GaSe (P6₃/mmc), (101̄0) facet, 16.3 Å slab; PBE; density of states within about 0.2 eV of the Fermi energy 0.296 states/eV per atom
CrB, slab model of the (001) surface, t ≈ 7 Å, outermost Cr atoms replaced with Fe; PBEsol; density of states within about 0.2 eV of the Fermi energy 0.689 states/eV per atom; DOS spin polarization near EF -34.14 %; largest single-site spin moment (m_max) 1.982 Bohr magnetons